Simulation summary

A Cd atom occupying an In lattice site in InCu₂ in Fd3̄m, No. 227 (substitution level 1/8) was studied in vdW-DF-cx (remark: doubtful: it includes the strain energy of another functional's geometry), where its substitution energy equals 0.15 eV.
Within SCAN+rVV10, Hf substituting for Sr (8-fold site) in beta-Sr2SiO4 in P21/c (1 in 8) (remark: doubtful: it includes the strain energy of another functional's geometry) is found to have a substitution energy of 4.76 eV.
As substituting for Te (next to 1 In and 2 Sc) in ScInTe3 in Cc (1 in 18) was studied in LDA (remark: doubtful: it includes the strain energy of another functional's geometry), where its substitution energy equals 1.17 eV.
Within r2SCAN+rVV10, a Sn atom occupying an In lattice site (10-fold site) in In₅Rh in I4/mcm, No. 140 (substitution level 1/20) is found to have a substitution energy of 0.21 eV.